Task: estimate the HSE06 hybrid DFT result for interstitial O in amorphous In-Zn-O with an In/Zn atomic ratio of 1/3 (mean over 4 sites with 2 In + 2 Zn around the defect's anion) (remark: a learned potential made the glass; not checked against measurements; it may sooner change its charge at some sites; a lower hop is often missed).
Answer: lowest single-hop barrier (charge -2, the spare oxide ion moves on) 0.81 eV

Q: What does HSE06 + transition-state theory with a kT/h prefactor give for a Ge dangling bond (backed by two Ge and one O) near the interface of Al2O3 on Ge(001) (0.3 Å into the Ge from interface 2, the lower (001) face of Ge against Al2O3, total charge 0, reaction: Ge-H → bare Ge + H on a nearby anion) (remark: one path at one site in one model; the products have a lower arrangement; not checked against measurements)?
A: The log10 of the reverse-reaction rate per second with zero-point vibrational energy correction, 125 °C is 9.1 and the log10 of the reverse-reaction rate per second with zero-point vibrational energy correction, 400 °C is 10.9.